Calculated properties

At the DFT-r2SCAN level, an In atom (bonded to 5 O; to 6 O without the defect; 2.39 Å from the defect) at an O vacancy holding one H (charge +1; as H on metal; the missing O was bonded to 1 In and 3 Zn; nearest metals Zn at 1.9 Å, Zn at 1.9 Å, Zn at 1.9 Å, In at 2.4 Å and Zn at 3.4 Å) in non-crystalline In–Ga–Zn oxide with [In]:[Ga]:[Zn] = 1:1:4 (remark: not checked against measurements; a learned potential made the glass; without the cell's charged background, about 0.2 eV higher per unit of positive charge; with the core hole its sign may differ) shows an initial-state In 1s binding-energy shift (relative to its element's mean in the defect-free film) of 0.41 eV and an initial-state In 1s binding-energy shift (relative to the same atom without the defect) of 0.60 eV. According to RPBE + defect scattering theory, Ir vacancy in Al3Ir [P63/mmc] (remark: not checked against measurements; the lattice has imaginary phonons in one or more functionals) has a residual resistivity in the dilute limit (averaged over directions) of 33.2 μΩ cm per at.%. According to DFT-r2SCAN, a La dopant on an Al site in alpha-Al2O3 [R-3c] (charge state 0, optimized geometry with off-center La) has an on-site force constant of La (softest direction) of 15.8 eV/Å², an on-site force constant of La (intermediate direction) of 35.8 eV/Å² and an on-site force constant of La (stiffest direction) of 35.8 eV/Å². At the DFT-PBEsol level, substitutional W on the Ni site at the Σ3 (112)[1-10] symmetric tilt grain boundary of CsCl-type NiAl (solute coverage of one atom per 0.80 nm²) (remark: not checked against measurements) shows a segregation energy from a substitutional site in bulk NiAl (negative if bound) (most stable site) of -0.59 eV. At the PBEsol + harmonic transition-state theory on rescaled r2SCAN geometries and vibrations level, diffusion of interstitial C in Ir [Fm-3m] (exposed to CH4 and H2 at 1 bar each, extrapolated from infinite dilution, ignoring compound formation) (remark: the same calculation in r2SCAN missed its lab check on diffusivities) shows a log10 of the permeability in atoms/(m s) (100 °C) of -44.2, a log10 of the permeability in atoms/(m s) (400 °C) of -12.1 and a log10 of the permeability in atoms/(m s) (800 °C) of 3.0. According to CCSD(T)//ωB97X-D3(BJ), the gas-phase dissociation InHBr2 → InBr2 + H (remark: not checked against measurements) has a bond dissociation energy at 0 K of 2.80 eV. At the HSE06 (partly with r2SCAN force constants) + T-matrix and Boltzmann transport level, Mo in an interstitial position in zinc-blende AsGa [F-43m] (zero net charge) (remark: the same calculation in r2SCAN missed its lab check; from a small supercell, whose images affect the defect strongly) shows a threshold defect concentration (lowering the lattice thermal conductivity at 300 K by 10%) of 7.1e+18 cm⁻³ and a threshold defect concentration (lowering the lattice thermal conductivity at 300 K by 50%) of 1.1e+20 cm⁻³. According to r2SCAN-D4//ωB97X-D3(BJ), the CHF2CF + F channel of gas-phase CHF2CF2 dissociation (parent molecule: 1,1,2,2-tetrafluoroethyl radical) (remark: not checked against measurements) has a bond dissociation energy at 0 K of 5.15 eV. At the r2SCAN+rVV10 level, TiO2 in the anatase structure (pseudomorphic (001) layer, equibiaxial strain -0.5%, crystal symmetry I41/amd) (remark: not checked against measurements) shows a mean bond length of Ti of 1.941 Å, a shortest bond of Ti of 1.923 Å, an effective coordination number of Ti of 6, a largest displacement of Ti from its ideal site of 0.00 Å and a largest displacement of O from its ideal site of 0.01 Å. At the r2SCAN+rVV10 level, the reaction Ru(cymene)(chd) → C16H21Ru* + H* (by C-H scission; Ru(cymene)(chd) = (1,3-cyclohexadiene)(p-cymene)ruthenium) at a full inhibitor layer of bis(dimethylamino)dimethylsilane (bound by SiMe2(NMe2)2 → SiC6H17N2* + ½ H2; 1.9 per nm²) on bare ruthenium(0001) (1.57 nm² supercell) (remark: an unconfirmed saddle; the inhibitors move aside, over an unknown barrier) shows a reacting C-H distance at the transition state of 1.63 Å, a reacting H-Ru distance at the transition state of 2.15 Å and a reacting C-Ru distance at the transition state of 3.73 Å. According to r2SCAN ΔSCF on r2SCAN+rVV10 geometries, a C atom (in C2H5O; bonded to 2 H, O and C) of reacted EtOH (split into C2H5O (on Al) and H (on N)) on AlN(10-10) (clean surface) (areal coverage of 1.08 per square nanometer) (remark: not checked against measurements; other products may be lower) has a core-level C 1s binding-energy shift (relative to C bonded to 2 H, O and C in gaseous EtOH) of -1.45 eV, an initial-state part of the C 1s shift (relative to C bonded to 2 H, O and C in gaseous EtOH) of 0.02 eV and a final-state (screening) part of the C 1s shift (relative to C bonded to 2 H, O and C in gaseous EtOH) of -1.47 eV. At the DFT-HSE06 level, (Ca, Zr)-codoped w-AlN with Ca on 12.5% and Zr on 12.5% of cation sites (zero pressure, one Al36Ca6Zr6N48 SQS) (remark: not checked against measurements) shows a lattice constant a of 3.265 Å and a lattice constant c of 5.075 Å. According to r2SCAN+rVV10, (B, La)-codoped w-AlN with B on 4.17% and La on 4.17% of cation sites (zero pressure, one Al44B2La2N48 SQS) (remark: this method missed its lab check) has an electromechanical coupling kt² of 6.7 %. At the optB88-vdW//rev-vdW-DF2 level, CH3CH/HfSi(210) (Si termination, lattice parameters b < c < a) (remark: the same calculation in rev-vdW-DF2 missed its lab check) shows a formation energy (against CH4(g) and H2(g)) of 1.02 eV. According to ωB97X-D3(BJ), gaseous Si(O)H (name: hydridooxosilicon) has a zero-point energy of 0.238 eV. According to DFT-r2SCAN, a C dangling bond (backed by three C, a C on a Si site of the top layer) with added F near the interface of SiO2 on the polar faces of 4H-SiC (model 4) (distance from interface 1 1.1 Å, within 4H-SiC, (0001) Si-face in contact with SiO2) (remark: one site in one model; the site was built around H, so may be tight; a lower structure may be missing; not checked against measurements) has a passivation reaction energy (negative if exothermic) exchanging atoms with F2 molecules (Fermi level at mid-gap of 4H-SiC) of -3.68 eV and a passivation reaction energy (negative if exothermic) from HF, releasing 1/2 H2 (Fermi level at mid-gap of 4H-SiC) of -0.86 eV. At the r2SCAN+rVV10 level, an inhibitor layer of acetylacetone (enol) (bound by Hacac + OH* → C5H7O2* + H2O) on amorphous HfO2 with 6.7 OH/nm² (1.19 nm² supercell) (remark: this method missed its lab check on layers' densities and losses; one patch of a glass that a learned potential made) shows a saturation coverage (until sites run out or further molecules gain over 1.1 eV less than the first) of 3.3 molecules per nm². According to ωB97X-D3(BJ), gaseous LuOF⁺ (doublet, cation of: fluorooxolutetium) has a zero-point energy of 0.090 eV. According to scalar-relativistic PBE0, a pair of neutral O and Mo atoms in vacuum (most stable electronic state found within the spin-unrestricted approach) (remark: unlike r2SCAN's) has a net number of unpaired spins (0.15 Å apart) of 0.00 and a net number of unpaired spins (1.5 Å apart) of 2. At the ωB97X-D3(BJ) level, gaseous BCl3(thf)⁻ (doublet, rearranged, anion of: trichloro(tetrahydrofuran)boron) shows a shortest B-Cl distance of 1.864 Å and a B-O distance of 1.409 Å. At the DFT-PBEsol level, cluster of 2 Sn atoms on Ti(0001) (minimum-energy piled-up or vertical arrangement) (remark: the program warned about an electronic state; the slab's magnetism may be an artefact) shows a shortest Sn-Sn distance within the cluster of 2.72 Å, a shortest distance to a surface Ti atom of 2.57 Å, a net Hirshfeld spin moment on the cluster of 0.9 μB and an adhesion energy against the free cluster frozen in this shape (positive if bound) of 3.73 eV. At the DFT-r2SCAN level, cleavage fracture along a (100) sheet of H_i defects in Mo [Im-3m] (1 H per primitive in-plane unit cell (planar density 10.07 × 10¹⁴ cm⁻²), electrically neutral cell, fracture plane between layers originally 1.58 Å apart) (remark: r2SCAN probably overstates the clean faces' magnetism) shows a rigid separation energy (rigidly separated, far apart) of 6.234 J/m². At the DFT-r2SCAN level, a Ga atom (bonded to 4 O; to 5 O without the defect; 2.30 Å from the defect) at an O vacancy (charge +2; the missing O was bonded to 1 In, 1 Ga and 1 Zn; nearest metals Ga at 2.3 Å, In at 2.5 Å, Zn at 2.7 Å, Ga at 2.7 Å and Ga at 3.2 Å) in InGaZnO4 in the amorphous phase (remark: such values missed their lab check; a learned potential made the glass) shows a quadrupole coupling C_Q of ⁷¹Ga of 15.6 MHz and a field-gradient asymmetry η of 0.64. According to DFT-r2SCAN, Mn at the coincidence interface of Cu(111) with Al-terminated wurtzite AlN(0001) (one solute atom per 0.72 nm², matched at 13:9 surface cells, rotated by 13.9°, AlN strained by -2.2% and -2.2%) (remark: this method missed its lab check; an idealized interface, with no sites tried inside the AlN; the host has moments that may be an artifact; the conductor would break within itself first) has a Rice-Wang change in the work of separation per solute atom (negative if embrittling) (solute on the Cu fracture surface) of -0.03 eV and a change in the work of separation per area (solute on the Cu fracture surface) of -0.01 J/m².